{"compound": "orthorhombic Sc-Ni-Al compound ScNiAl2", "space_group": "Cmcm, orthorhombic", "system": "+3.6% uniaxial strain along [100]", "method": "DFT (r2SCAN)", "reflectivity R(λ = 589 nm) [%]": 54.12, "RI at 589 nm": 3.018, "589 nm extinction coefficient": 3.189, "RI at 193 nm": 1.325, "193 nm extinction coefficient": 2.476}
{"compound": "trigonal LaIrSbO6", "space_group": "P312, trigonal", "system": "-4.5% biaxial strain in the (0001) plane", "method": "SCAN", "reflectivity R(λ = 589 nm) [%]": 15.26, "RI at 589 nm": 2.282, "589 nm extinction coefficient": 0.023, "RI at 193 nm": 2.677, "193 nm extinction coefficient": 1.077}
{"compound": "Lu2Os2O7 pyrochlore", "method": "DFT (r2SCAN)", "reflectivity R(λ = 589 nm) [%]": 16.40, "RI at 589 nm": 2.359, "589 nm extinction coefficient": 0.070, "RI at 193 nm": 2.670, "193 nm extinction coefficient": 0.776}
{"compound": "trigonal Hf-Mn-Ga compound HfMn3Ga8", "space_group": "P3m1, trigonal", "system": "at 1.5 GPa", "method": "DFT (r2SCAN)", "reflectivity R(λ = 589 nm) [%]": 65.38, "RI at 589 nm": 3.589, "589 nm extinction coefficient": 4.517, "RI at 193 nm": 0.882, "193 nm extinction coefficient": 2.699}